Computed values

r2SCAN gives SnSiO3 (space group P2/c) an rms displacement of O along the a axis at 298 K of 0.110 Å, a u_rms(O) along b at 298 K of 0.102 Å and a u_rms,∥c(O, 298 K) of 0.109 Å.
r2SCAN gives BaBPO5 (space group P3121) a u_rms,∥c(O, 298 K) of 0.091 Å and a u_rms,⊥c(O, 298 K) of 0.103 Å.
r2SCAN+U predicts that olivine LiFeAsO4 has an rms displacement of Li along the a axis at 298 K of 0.192 Å, a u_rms(Li) along b at 298 K of 0.138 Å, a u_rms,∥c(Li, 298 K) of 0.119 Å, an rms displacement of Fe along the a axis at 298 K of 0.077 Å, a u_rms(Fe) along b at 298 K of 0.078 Å and a u_rms,∥c(Fe, 298 K) of 0.083 Å.
r2SCAN+U predicts that double perovskite Dy2NiMnO6 has an rms displacement of Dy along the a axis at 298 K of 0.066 Å, a u_rms(Dy) along b at 298 K of 0.060 Å, a u_rms,∥c(Dy, 298 K) of 0.065 Å, an rms displacement of Ni along the a axis at 298 K of 0.061 Å, a u_rms(Ni) along b at 298 K of 0.061 Å and a u_rms,∥c(Ni, 298 K) of 0.059 Å.
r2SCAN gives Dy3WO6(BO3) (space group P63) a u_rms,∥c(Dy, 298 K) of 0.065 Å, a u_rms,⊥c(Dy, 298 K) of 0.067 Å, a u_rms,∥c(W, 298 K) of 0.055 Å, a u_rms,⊥c(W, 298 K) of 0.058 Å, a u_rms,∥c(B, 298 K) of 0.073 Å and a u_rms,⊥c(B, 298 K) of 0.070 Å.
r2SCAN predicts that CaRuO4 (space group I4_1/amd, #141) has a u_rms,∥c(Ca, 298 K) of 0.105 Å, a u_rms,⊥c(Ca, 298 K) of 0.104 Å, a u_rms,∥c(Ru, 298 K) of 0.096 Å, a u_rms,⊥c(Ru, 298 K) of 0.096 Å, a u_rms,∥c(O, 298 K) of 0.124 Å and a u_rms,⊥c(O, 298 K) of 0.138 Å.
r2SCAN gives Na2Ba2UO2S4 (space group P-1, #2) an rms displacement of U along the a axis at 298 K of 0.081 Å, a u_rms(U) along b at 298 K of 0.084 Å, a u_rms,∥c(U, 298 K) of 0.080 Å, an rms displacement of O along the a axis at 298 K of 0.095 Å, a u_rms(O) along b at 298 K of 0.112 Å and a u_rms,∥c(O, 298 K) of 0.105 Å.
r2SCAN gives MoB3 (space group R-3m, #166) a u_rms,∥c(Mo, 298 K) of 0.044 Å, a u_rms,⊥c(Mo, 298 K) of 0.042 Å, a u_rms,∥c(B, 298 K) of 0.065 Å and a u_rms,⊥c(B, 298 K) of 0.055 Å.
r2SCAN gives EuCrTeO6 (space group P-31c, #163) a u_rms,∥c(Eu, 298 K) of 0.065 Å, a u_rms,⊥c(Eu, 298 K) of 0.078 Å, a u_rms,∥c(Cr, 298 K) of 0.073 Å, a u_rms,⊥c(Cr, 298 K) of 0.060 Å, a u_rms,∥c(Te, 298 K) of 0.066 Å and a u_rms,⊥c(Te, 298 K) of 0.056 Å.
r2SCAN gives CaCuP2O7 (space group P21/c) an rms displacement of Ca along the a axis at 298 K of 0.084 Å, a u_rms(Ca) along b at 298 K of 0.094 Å, a u_rms,∥c(Ca, 298 K) of 0.094 Å, an rms displacement of Cu along the a axis at 298 K of 0.085 Å, a u_rms(Cu) along b at 298 K of 0.076 Å and a u_rms,∥c(Cu, 298 K) of 0.075 Å.
r2SCAN predicts that Ba4Ir3O10 (space group Cmce, #64) has an rms displacement of Ba along the a axis at 298 K of 0.086 Å, a u_rms(Ba) along b at 298 K of 0.078 Å, a u_rms,∥c(Ba, 298 K) of 0.097 Å, an rms displacement of Ir along the a axis at 298 K of 0.062 Å, a u_rms(Ir) along b at 298 K of 0.061 Å and a u_rms,∥c(Ir, 298 K) of 0.059 Å.
r2SCAN gives Ba3SrO4 (space group Cmmm, #65) an rms displacement of O along the a axis at 298 K of 0.112 Å, a u_rms(O) along b at 298 K of 0.116 Å and a u_rms,∥c(O, 298 K) of 0.112 Å.
r2SCAN predicts that Li4SeO5 (space group C2/c, #15) has an rms displacement of O along the a axis at 298 K of 0.079 Å, a u_rms(O) along b at 298 K of 0.089 Å and a u_rms,∥c(O, 298 K) of 0.086 Å.
r2SCAN gives phosgenite (Pb2(CO3)Cl2) a u_rms,∥c(Cl, 298 K) of 0.166 Å and a u_rms,⊥c(Cl, 298 K) of 0.144 Å.
r2SCAN+U gives Ba2Mn2O5 (space group Pbam) an rms displacement of O along the a axis at 298 K of 0.086 Å, a u_rms(O) along b at 298 K of 0.085 Å and a u_rms,∥c(O, 298 K) of 0.076 Å.
r2SCAN gives Zn3Ti2O7 (space group Cmc21) an rms displacement of Zn along the a axis at 298 K of 0.089 Å, a u_rms(Zn) along b at 298 K of 0.086 Å, a u_rms,∥c(Zn, 298 K) of 0.091 Å, an rms displacement of Ti along the a axis at 298 K of 0.074 Å, a u_rms(Ti) along b at 298 K of 0.073 Å and a u_rms,∥c(Ti, 298 K) of 0.069 Å.
r2SCAN+rVV10 gives RbAuBr4 (space group P2_1/c, #14) an rms displacement of Rb along the a axis at 298 K of 0.214 Å, a u_rms(Rb) along b at 298 K of 0.183 Å, a u_rms,∥c(Rb, 298 K) of 0.188 Å, an rms displacement of Au along the a axis at 298 K of 0.156 Å, a u_rms(Au) along b at 298 K of 0.142 Å and a u_rms,∥c(Au, 298 K) of 0.139 Å.
r2SCAN gives RbPdAlF6 (space group Pnma, #62) an rms displacement of Rb along the a axis at 298 K of 0.171 Å, a u_rms(Rb) along b at 298 K of 0.224 Å, a u_rms,∥c(Rb, 298 K) of 0.145 Å, an rms displacement of Pd along the a axis at 298 K of 0.091 Å, a u_rms(Pd) along b at 298 K of 0.089 Å and a u_rms,∥c(Pd, 298 K) of 0.089 Å.
r2SCAN predicts that SmBO3 (space group P-1, #2) has an rms displacement of O along the a axis at 298 K of 0.088 Å, a u_rms(O) along b at 298 K of 0.085 Å and a u_rms,∥c(O, 298 K) of 0.084 Å.
r2SCAN+rVV10 gives In4S3 (space group Pnnm, #58) an rms displacement of In along the a axis at 298 K of 0.134 Å, a u_rms(In) along b at 298 K of 0.149 Å, a u_rms,∥c(In, 298 K) of 0.143 Å, an rms displacement of S along the a axis at 298 K of 0.127 Å, a u_rms(S) along b at 298 K of 0.130 Å and a u_rms,∥c(S, 298 K) of 0.106 Å.
r2SCAN+rVV10 predicts that Ca4Bi2O (space group I4/mmm, #139) has a u_rms,∥c(Ca, 298 K) of 0.126 Å, a u_rms,⊥c(Ca, 298 K) of 0.099 Å, a u_rms,∥c(Bi, 298 K) of 0.092 Å, a u_rms,⊥c(Bi, 298 K) of 0.098 Å, a u_rms,∥c(O, 298 K) of 0.267 Å and a u_rms,⊥c(O, 298 K) of 0.082 Å.
r2SCAN+rVV10 predicts that CsOsH2Br8 (space group P-1, #2) has an rms displacement of Cs along the a axis at 298 K of 0.180 Å, a u_rms(Cs) along b at 298 K of 0.184 Å, a u_rms,∥c(Cs, 298 K) of 0.194 Å, an rms displacement of Os along the a axis at 298 K of 0.150 Å, a u_rms(Os) along b at 298 K of 0.141 Å and a u_rms,∥c(Os, 298 K) of 0.121 Å.
r2SCAN predicts that Mg2ZnAs2 (space group P3m1, #156) has a u_rms,∥c(Mg, 298 K) of 0.113 Å, a u_rms,⊥c(Mg, 298 K) of 0.119 Å, a u_rms,∥c(Zn, 298 K) of 0.125 Å, a u_rms,⊥c(Zn, 298 K) of 0.106 Å, a u_rms,∥c(As, 298 K) of 0.095 Å and a u_rms,⊥c(As, 298 K) of 0.094 Å.
r2SCAN predicts that Sr4Ti3IrO12 (space group P4/m) has a u_rms,∥c(Sr, 298 K) of 0.081 Å, a u_rms,⊥c(Sr, 298 K) of 0.082 Å, a u_rms,∥c(Ti, 298 K) of 0.068 Å, a u_rms,⊥c(Ti, 298 K) of 0.058 Å, a u_rms,∥c(Ir, 298 K) of 0.044 Å and a u_rms,⊥c(Ir, 298 K) of 0.045 Å.
r2SCAN predicts that Sr2TiIrO6 (space group C2/m, #12) has an rms displacement of Sr along the a axis at 298 K of 0.084 Å, a u_rms(Sr) along b at 298 K of 0.086 Å, a u_rms,∥c(Sr, 298 K) of 0.083 Å, an rms displacement of Ti along the a axis at 298 K of 0.061 Å, a u_rms(Ti) along b at 298 K of 0.061 Å and a u_rms,∥c(Ti, 298 K) of 0.060 Å.
r2SCAN+U gives BaSr2Mn2Si4O14 (space group C2, #5) an rms displacement of Ba along the a axis at 298 K of 0.082 Å, a u_rms(Ba) along b at 298 K of 0.084 Å, a u_rms,∥c(Ba, 298 K) of 0.088 Å, an rms displacement of Sr along the a axis at 298 K of 0.081 Å, a u_rms(Sr) along b at 298 K of 0.079 Å and a u_rms,∥c(Sr, 298 K) of 0.080 Å.
r2SCAN gives AgZn2GaSe4 (space group I-42m, #121) a u_rms,∥c(Ag, 298 K) of 0.158 Å, a u_rms,⊥c(Ag, 298 K) of 0.152 Å, a u_rms,∥c(Zn, 298 K) of 0.122 Å, a u_rms,⊥c(Zn, 298 K) of 0.120 Å, a u_rms,∥c(Ga, 298 K) of 0.099 Å and a u_rms,⊥c(Ga, 298 K) of 0.105 Å.
r2SCAN+U gives AlTiO3 (space group P1, #1) an rms displacement of Al along the a axis at 298 K of 0.057 Å, a u_rms(Al) along b at 298 K of 0.059 Å, a u_rms,∥c(Al, 298 K) of 0.059 Å, an rms displacement of Ti along the a axis at 298 K of 0.058 Å, a u_rms(Ti) along b at 298 K of 0.059 Å and a u_rms,∥c(Ti, 298 K) of 0.058 Å.
r2SCAN gives Gd3NbO7 (space group Pnma, #62) an rms displacement of Gd along the a axis at 298 K of 0.068 Å, a u_rms(Gd) along b at 298 K of 0.068 Å, a u_rms,∥c(Gd, 298 K) of 0.077 Å, an rms displacement of Nb along the a axis at 298 K of 0.057 Å, a u_rms(Nb) along b at 298 K of 0.059 Å and a u_rms,∥c(Nb, 298 K) of 0.071 Å.
r2SCAN+U predicts that CoNbO4 (space group C2/m) has an rms displacement of Co along the a axis at 298 K of 0.053 Å, a u_rms(Co) along b at 298 K of 0.054 Å, a u_rms,∥c(Co, 298 K) of 0.050 Å, an rms displacement of Nb along the a axis at 298 K of 0.052 Å, a u_rms(Nb) along b at 298 K of 0.055 Å and a u_rms,∥c(Nb, 298 K) of 0.051 Å.
r2SCAN predicts that CaLa2ZrO6 (space group R3, #146) has a u_rms,∥c(O, 298 K) of 0.101 Å and a u_rms,⊥c(O, 298 K) of 0.087 Å.
r2SCAN gives YS2 (space group P2_1/c, #14) an rms displacement of Y along the a axis at 298 K of 0.086 Å, a u_rms(Y) along b at 298 K of 0.082 Å, a u_rms,∥c(Y, 298 K) of 0.084 Å, an rms displacement of S along the a axis at 298 K of 0.084 Å, a u_rms(S) along b at 298 K of 0.090 Å and a u_rms,∥c(S, 298 K) of 0.085 Å.